First-principles data

According to hybrid DFT (HSE06), an O_Cl center in AgBi2Se3Cl (#11) has a transition level above valence band (0/-1) of 0.00 eV and a transition level below conduction band (0/-1) of 1.10 eV. According to DFT (r2SCAN), a chemically disordered alloy of Mn0.25Rh0.75Sn2 (#140) has an energy of formation of -0.3 eV/atom. At the DFT (r2SCAN) level, a v_S^{0} center in CuPS3 (#136) (site 4f at 0.21 0.21 0, S-rich) shows a defect formation energy of 1.3 eV. At the hybrid DFT (HSE06) level, Au on Si's site next to Sn on Si's site in diamond cubic Si (Fd-3m) (remark: another spin is within 0.1 eV) shows a net spin moment (charge +1) of 2 μB.